Computed values

According to HSEsol, OsSb2 (Pnnm) has a computed electronic band gap of 0.81 eV. When it is measured, the band gap is 0.2 eV.

According to mBJ, pyrite-type NiS2 (geometry optimized with r2SCAN) has a computed electronic band gap of 1.57 eV. When it is measured, the band gap is 0.3 eV (pyrite).